First-principles data

Task: estimate the LAK ΔSCF on r2SCAN geometries result for an In atom (with a share of the trapped electrons; neighbours O at 2.27, 2.27, 2.29 and 2.40 Å; nearest metal Zn at 2.68 Å; 1.6 Å from the defect) at an O vacancy (charge 0; the missing O was bonded to 1 In and 3 Zn; nearest metals Zn at 1.6 Å, In at 1.6 Å, Zn at 2.3 Å, Zn at 3.0 Å and Zn at 3.1 Å) in low-density amorphous InGaZnO4 (4.75 g/cm³) (remark: not checked against measurements; a learned potential made the glass; includes a lasting rearrangement of the glass).
Answer: core-level In 3d binding-energy shift (relative to its element's mean in the defect-free film) -0.10 eV